Computed values

formula & symmetry & case & functional & remark & result \\
\hline
NaH & Fm-3m & +2.4% uniaxial strain along [001] & DFT-LDA & doubtful & hole effective mass (harmonic mean over directions) 1.361 mₑ \\
mercury bismuth titanium oxide (HgBi2TiO6) & P4mm & - & PBE+D3(BJ) & - & hole effective mass (harmonic mean over directions) 1.043 mₑ \\
rhombohedral CsGeBr3 & R3m & sheared by +2.25% between the [0001] and [11-20] axes & DFT-LDA & - & hole effective mass (harmonic mean over directions) 0.062 mₑ \\
calcite-type InBO3 & - & -1.5% (10-10) biaxial strain & r²SCAN & - & hole effective mass (harmonic mean over directions) 1.474 mₑ; strain-induced change in total energy 4.301 meV atom⁻¹; mean in-plane stress (negative in compression) -4.243 GPa \\
ordered Hf0.5Zr0.5S2 & - & atomically thin sheet, +2.4% uniaxial strain along the shortest lattice vector & DFT-LDA & - & hole effective mass (harmonic mean over directions) 0.237 mₑ \\
gallium aluminum phosphide (GaAl6P7) & Cm & -2% (010) biaxial strain & GGA-PBEsol & - & hole effective mass (harmonic mean over directions) 0.350 mₑ; strain-induced change in total energy 9.044 meV atom⁻¹; mean in-plane stress (negative in compression) -3.555 GPa \\
copper zinc hafnium selenide (Cu2ZnHfSe4) & I-4 & uniaxially strained by +2% along [001], zero transverse strain & GGA-PBEsol & - & hole effective mass (harmonic mean over directions) 0.676 mₑ; strain-induced change in total energy 2.323 meV atom⁻¹; uniaxial stress (+ tensile, − compressive) 1.739 GPa \\
PbSi5C6 & P31m & - & r²SCAN & - & hole effective mass (harmonic mean over directions) 0.619 mₑ \\
strontium aluminum hafnium oxide (SrAl2HfO6) & P4/mmm & - & revTPSS & - & hole effective mass (harmonic mean over directions) 0.807 mₑ \\
lithium tantalum niobium oxide (Li2TaNbO6) & R-3 & under an applied pressure of 4 GPa & GGA-PBE & - & hole effective mass (harmonic mean over directions) 1.644 mₑ \\
Cs3SbAsBr9 & P3m1 & at the lattice parameters of Cs3SbAsI9 & GGA-PBE & - & hole effective mass (harmonic mean over directions) 2.926 mₑ \\
Sc2InBN4 & Cm & +0.75% (010) biaxial strain & r²SCAN & doubtful & hole effective mass (harmonic mean over directions) 1.168 mₑ \\
orthorhombic MgSiN2 & - & - & r²SCAN & - & hole effective mass (harmonic mean over directions) 1.411 mₑ \\
K4Cl3Br & R-3m & - & RPBE+D3 & - & hole effective mass (harmonic mean over directions) 2.295 mₑ \\
lutetium gallium aluminum oxide (Lu2GaAlO6) & C2/m & - & DFT-LDA & - & hole effective mass (harmonic mean over directions) 2.124 mₑ \\
Al8Te2Se3S3 & Cm & (100) plane strained biaxially by -2.25%, remaining dimensions unchanged & rev-vdW-DF2 & - & hole effective mass (harmonic mean over directions) 0.357 mₑ; strain-induced change in total energy 9.666 meV atom⁻¹; mean in-plane stress (negative in compression) -2.787 GPa \\
calomel (HgCl) & - & -2% (100) biaxial strain & DFT-LDA & doubtful & hole effective mass (harmonic mean over directions) 0.878 mₑ \\
ordered Sb2S0.5Se2.5 & - & atomically thin sheet & GGA-PBE & - & hole effective mass (harmonic mean over directions) 0.713 mₑ \\
cotunnite-type SrH2 & Pnma & - & GLLB-SC & - & hole effective mass (harmonic mean over directions) 2.728 mₑ \\
barium calcium zirconium oxide (BaCaZr2O6) & P4/mmm & at the lattice parameters of SrCaZr2O6 & GGA-PBE & doubtful & hole effective mass (harmonic mean over directions) 1.244 mₑ \\
tin titanium selenide (SnTi3Se8) & P-4 & - & r²SCAN & - & hole effective mass (harmonic mean over directions) 1.329 mₑ \\
LiBiTi2O6 & R3 & +3% biaxial strain in the (0001) plane & GGA-PBE & - & hole effective mass (harmonic mean over directions) 2.174 mₑ \\
trigonal ZrLi2F6 & - & - & DFT-LDA & doubtful & hole effective mass (harmonic mean over directions) 2.101 mₑ \\
Ta3NbO10 & Pmm2 & +2% biaxial strain in the (100) plane & GGA-PBEsol & - & hole effective mass (harmonic mean over directions) 1.875 mₑ; strain-induced change in total energy 15.14 meV atom⁻¹; mean in-plane stress (negative in compression) 9.234 GPa \\